Simulation summary

## elemental fluorine (space group C2/m), at 1.5 GPa
optB86b-vdW results
remark: without LO-TO splitting
highest zone-center phonon: 955 cm-1

## SrBiAsO₆ (space group P312)
HSE06 results
remark: without LO-TO splitting
highest zone-center phonon: 683 cm-1

## KSr₂O₆I (space group R-3)
LDA results
remark: without LO-TO splitting
highest zone-center phonon: 675 cm-1

## CsPtH₂ (space group Cmcm), lattice fixed to that of FrPtH₂
HSE06 results
remark: without LO-TO splitting
highest zone-center phonon: 1596 cm-1

## krypton (space group Pm-3n)
vdW-DF2 results
remark: without LO-TO splitting
highest zone-center phonon: 87 cm-1

## half-Heusler TaIrGe
PBEsol results
remark: without LO-TO splitting
highest zone-center phonon: 210 cm-1

## Cu₂HgSnSe₂Te₂ (space group Fmm2), +1% strain along [010], no Poisson relaxation
SevenNet-0 (machine-learned potential) results
remark: without LO-TO splitting
highest zone-center phonon: 173 cm-1

## Ba₃Au₂Cd₂As₄ (space group P-3m1), lattice fixed to that of Ba₃Au₂Zn₂As₄
MACE-MPA-0 (machine-learned potential) results
remark: without LO-TO splitting
highest zone-center phonon: 161 cm-1

## CsLuS₂ (space group P6₃/mmc)
PBEsol results
remark: without LO-TO splitting
highest zone-center phonon: 284 cm-1

## Au₃Cu (space group I4/mmm), +2.4% equibiaxial strain in (100), other strain components zero
EAM (force field) results
remark: without LO-TO splitting
highest zone-center phonon: 145 cm-1

## Ti₄O₅ (space group I4/m)
MACE-MPA-0 (machine-learned potential) results
remark: without LO-TO splitting
highest zone-center phonon: 448 cm-1

## Hf2WAl3 (space group R-3m), +3% uniaxial strain along [0001]
PET-OMAD-S (machine-learned potential) results
remark: without LO-TO splitting
highest zone-center phonon: 489 cm-1

## TiW₂Ga (space group P4/mmm)
PET-OMat-S (machine-learned potential) results
remark: without LO-TO splitting
highest zone-center phonon: 317 cm-1

## NaRhTe₂ (space group R-3m)
HISS results
remark: without LO-TO splitting
highest zone-center phonon: 220 cm-1

## Hf₆Al₃CN₂ (space group C2/m)
PET-OMAD-S (machine-learned potential) results
remark: without LO-TO splitting
highest zone-center phonon: 626 cm-1

## CuAg (space group Pmmn)
EAM (force field) results
remark: without LO-TO splitting
highest zone-center phonon: 202 cm-1